Computed values

Calculations on an O atom (bonded to 4 In; 2.90 Å from the defect) at an O vacancy (charge 0; the missing O was bonded to 3 In; nearest metals In at 1.5 Å, In at 1.8 Å, In at 3.0 Å, In at 3.6 Å and In at 3.7 Å) in glassy In₂O₃ with LAK on r2SCAN geometries (remark: such values missed their lab check; a learned potential made the glass) yield a ¹⁷O quadrupolar coupling constant C_Q of 2.70 MHz.